As dangling bond (backed by one As, one Ga and one In) with added OH near the interface of Al₂O₃ on As-terminated In₀.₅Ga₀.₅As(001), 1.3 Å into In₀.₅Ga₀.₅As from its As-terminated (001) underside, which forms interface 2 with Al₂O₃
functional: r²SCAN
remark: one site in one model; one charge is only metastable; a lower structure may be missing; the passivant also bonds to other atoms; the passivant doesn't stay bonded at the defect; the defect moves or rebonds away from this site; its depth differs with its charge; the same calculation in HSE06 missed its lab check
trap energy ET − EV for the 0/-2 transition, with respect to the In₀.₅Ga₀.₅As valence band: -0.14 eV